DFT results

adsorbed NH + adsorbed O → adsorbed OH + adsorbed N over Ru(0001); harmonic transition-state theory on RPBE//rev-vdW-DF2; log10 of the forward rate constant in s⁻¹ at 200 °C, per site at unit coverages: -3.2; log10 of the forward rate constant in s⁻¹ at 300 °C, per site at unit coverages: -0.3; log10 of the forward rate constant in s⁻¹ at 400 °C, per site at unit coverages: 1.7; lg(k_rev/s⁻¹) at 300 °C, site-normalised, unit coverages: 3.5
dissociation of adsorbed SiHN(CH3)2 into adsorbed SiN(CH3)2 and H on Mo(111); harmonic transition-state theory on r2SCAN+rVV10//rev-vdW-DF2 (remark: the same calculation in rev-vdW-DF2 missed its lab check on barriers); log10 of the forward rate constant in s⁻¹ at 200 °C: 11.8; log10 of the forward rate constant in s⁻¹ at 300 °C: 12.1; log10 of the forward rate constant in s⁻¹ at 400 °C: 12.2; lg(k_rev/s⁻¹) at 300 °C, site-normalised, unit coverages: 8.9